Computed values

Calculations on N substituting for O (site 2 of 2) in LaAuOS (P21) (1 in 8) with MACE-MPA-0 (machine-learned potential) (remark: doubtful) yield an energy of substitution of 4.50 eV.
With r2SCAN, we obtain for ordered Hf4.5Ti0.5N2 (P-1) (dopants close together) a d_min(Ti–Ti) of 2.925 Å.
With PBEsol, we obtain for a (001) thin film of CeTeCl (ca. 8 Å thick, outermost tellurium exchanged for selenium) a N(E) within ~0.2 eV of EF of 2.618 states/eV per atom, a spin polarization ratio near the Fermi energy of 99.99 % and a max. atomic spin moment ms of 1.003 μB.
Calculations on Nb5Mn (P4/mmm) with MACE-MPA-0 (machine-learned potential) (remark: without LO-TO splitting) yield a highest phonon wavenumber at q = 0 (without LO–TO splitting) of 246 1/cm.
Calculations on the (100) surface of LiMgBN2 (I-4m2) (7.6 Å film) with HSEsol yield a calculated band gap of 3.59 eV.
With HSEsol, we obtain for a neutral Sc antisite on the Ta site (Sc_Ta) in ScHf2TaC4 (P2/m) (32-atom host supercell) a N(E) within ~0.4 eV of EF of 0.174 states/eV per atom.
With PBEsol, we obtain for a Nb substitutional on Ge (Nb_Ge) (6-fold site) in post-titanite CaGe2O5 (substitution level 1/8) (remark: doubtful: the moment doesn't fit the electron count, so bands are partly filled on this k-mesh) a net spin magnetisation per cell of 0.556 μB and a max. atomic spin moment ms of 0.257 μB.
Calculations on a neutral vanadium antisite on the Au site (site 2 of 5) in VPd3Au12 (P4/mmm) (pure-element reservoirs, 32-atom supercell) with r²SCAN+D3(BJ) (remark: doubtful: it includes the strain energy of another functional's geometry) yield an E_form of -0.38 eV.